Within MACE-MPA-0 (machine-learned potential), Fe incorporated on the Co sublattice (9-fold site) in Y6Co2Zn [Immm, #71] (1 in 8) is found to have a ΔE_sub of 0.55 eV.

Within r²SCAN, Zr incorporated on the Sc sublattice (site 2 of 5) in Sc12FeAl3 [P4/mmm, #123] (1 in 24) (remark: doubtful: the cell isn't fully relaxed) is found to have a ΔE_sub of 0.06 eV.

Within MACE-MPA-0 (machine-learned potential), As incorporated on the S sublattice (site 1 of 7) in ordered TaSnS3.5Se0.5 [P3m1, #156] (1 in 28) (remark: doubtful: it includes the strain energy of another functional's geometry) is found to have a ΔE_sub of 1.62 eV.

Cu incorporated on the Ru sublattice (8-fold site) in Ru2RhCoAl4 [R3m, #160] (1 in 8) was studied in HSE06 (remark: doubtful: the cells may be in different spin or electronic states, so their differences needn't come from the stated change), where its ΔE_sub equals -0.21 eV.

Hf incorporated on the Sc sublattice in ScAlGe [P4/nmm, #129] (1 in 8) was studied in MS-B86bl (remark: doubtful: it includes the strain energy of another functional's geometry), where its ΔE_sub equals 0.25 eV.

Within PBEsol, Sc incorporated on the Ti sublattice in Ti2NbSi2 [P4/mbm, #127] (1 in 12) is found to have a ΔE_sub of 0.44 eV.

Within HSE06, O substituting for N (site 3 of 4) in Hf3Ti3C2N4 [P4mm] (1 in 16) (remark: doubtful) is found to have a ΔE_sub of -1.70 eV.

Within r2SCAN+D3(BJ), In substituting for Hg in HgAt2 [P42/nmc] (1 in 8) is found to have a ΔE_sub of -0.14 eV.